Computed values

Ba2LaF7 (Cm, monoclinic) was studied in DFT (r2SCAN), where its electrons per atom (filled shells, Ba 5p) equals 5.9, its band centre from the valence band top (filled shells, Ba 5p) equals -8.86 eV, its electrons per atom (filled shells, La 5d) equals 0.9, its band centre from the valence band top (filled shells, La 5d) equals -2.66 eV, its electrons per atom (filled shells, La 4f) equals 0.2 and its band centre from the valence band top (filled shells, La 4f) equals -1.92 eV.

Y3Pd12Ag (P4/mmm, tetragonal) was studied in DFT (r2SCAN), where its resistivity times mean free path along worst axis equals 27.5 ×10⁻¹⁶ Ω m².

Within DFT (r2SCAN), Ca3RuGa3Ge2 (P-62m, hexagonal) is found to have a states at the Fermi level of 0.61 per eV per atom.

La5RuTe4 (I4/m, tetragonal) was studied in r²SCAN+rVV10, where its mean Bader basin volume (La) equals 24.5 Å³, its mean Bader basin volume (Ru) equals 35.0 Å³ and its mean Bader basin volume (Te) equals 43.0 Å³.

Within hybrid DFT (HSE06), NH4Ti(C2O4)2·2H2O (P6422) is found to have a calculated band gap of 2.83 eV.

TiRhCu (C2/c) was studied in DFT (r2SCAN), where its plasma frequency equals 3.19 eV, its rms Fermi velocity equals 3.58 ×10⁵ m/s, its resistivity times mean free path equals 18.8 ×10⁻¹⁶ Ω m², its lowest plasma frequency equals 2.75 eV, its highest plasma frequency equals 3.54 eV and its resistivity times mean free path along best axis equals 16.1 ×10⁻¹⁶ Ω m².

Within r²SCAN+U+rVV10, V3As2O9 (P4bm) is found to have a magnetic moment of 0.00 μB/atom.

Within DFT (r2SCAN), YNi3Pt2 (P6/mmm, hexagonal) is found to have a bulk modulus of 175 GPa.